According to r2SCAN on HSE06 geometries, Ni on Y's site in cubic Y2O3 (Ia-3) (charge 0, spin 1/2, on the Y site with 6 O at a mean 2.28 Å, about Ci symmetry, nucleus: Y with 6 O at 2.20 to 2.35 Å, 4.0 Å from the atom with the most spin, mean of 2 alike) (remark: hardly checked against measurements for such a metal; the isotropic part lacks core polarization) has an isotropic hyperfine constant a of yttrium-89 of -1.26 MHz and an Y-89 axial HFCC b (A∥ = a_iso + 2b) of -0.37 MHz.